First-principles data

When the (100) surface of In3PAsSb in Imm2 (4.4 Å film) is calculated with DFT-PBEsol, the ionization potential is 4.78 eV. We ran DFT-PBEsol on the (001) beta-bismuth oxide surface (film 5.5 angstroms in thickness) and found that its ionization potential is 6.45 eV. When a two-dimensional structure of Ga$_2$SeS in P3m1 (2-layer) is calculated with PBE+D3(BJ), the ionization potential is 5.58 eV. When a two-dimensional structure of Sn$_2$GeSe$_6$ in P-31m (2-layer) is calculated with PBEsol+D3, the ionization potential is 5.66 eV. We ran DFT-PBEsol on the (100) LaSiGeTaO$_8$ surface in I-4m2 (film 6.9 angstroms in thickness) and found that its ionization potential is 7.16 eV. When a two-dimensional structure of ZnMg$_2$Cl$_6$ is calculated with DFT-PBE, the ionization potential is 8.06 eV. When the (10-10) wurtzite silicon carbide surface (H-passivated thin film, t = 21.4 Å) is calculated with DFT-r2SCAN, the ionization potential is 5.09 eV. We ran DFT (LDA) on a sheet of InGaSeTe in R3m (4 layers) (remark: doubtful) and found that its ionization potential is 5.22 eV. When the (110) ScYN$_2$ surface in P4/mmm (film 11.8 angstroms in thickness) is calculated with DFT-PBE, the ionization potential is 3.21 eV. We ran AM05 on a (11-20) slab of CdAs$_2$O$_6$ (cadmium metaarsenate) in P-31m (film 9.8 angstroms in thickness) and found that its ionization potential is 7.45 eV. We ran DFT-PBE on a sheet of GeBiSbTe4 (remark: doubtful) and found that its ionization potential is 5.18 eV. When the (001) alpha-cristobalite-like carbon dioxide surface (film 5.6 angstroms in thickness) is calculated with DFT-HSE06, the ionization potential is 10.48 eV.